Formula; Space group; System; Functional; Remark; Surface energy [J/m²]
IrCo2Al; Immm; (010) surface, 8.2 Å film; PW91; doubtful: it includes the strain energy of another functional's geometry; 1.81
aluminum antimonide; -; (1 1 0) facet, film 6.5 angstroms in thickness; PBEsol+D3; doubtful: it includes the strain energy of another functional's geometry; 0.77
SrBiSbO6; P312, #149; (11-20) facet, film 10.9 angstroms in thickness; PBEsol; -; 1.11
Li3As; Pm-3m; (111) surface, 9.1 Å film; MACE-MPA-0 (machine-learned potential); -; 0.43